## Cd$_{2}$HfO$_{6}$Ti (#146)
PBEsol results
remark: doubtful
hole effective mass m$_{h}$* harmonically averaged over directions: 1.337 m_e

## Cd$_{6}$HgS$_{3}$Se$_{4}$ (#160)
PBEsol results
volume: 21.3 Å³ per atom